Calculated properties

Formula	System	Theory	Remark	Result
AlN(10-10), with one NH2 on each top Al and one H on each top N	reaction N-H* + AlMe3 → N-AlMe2* + CH4 (first ligand exchange), 0.93 nm² cell	r2SCAN+rVV10	other bonds change too	length of the newly formed Al-N bond in the product 1.79 Å
a-Si3N4 with an areal density of 4.3 per nm² for NH2 and 4.3 per nm² for NH	reaction N-H* + AlCl3 → N-AlCl2* + HCl, lateral cell area: 1.16 nm²	r2SCAN+rVV10	its edge-sharing tetrahedra may be unusually reactive; one patch of a glass that a learned potential made; the slab has a lower form	Al–N bond length of the newly formed bond in the product 1.81 Å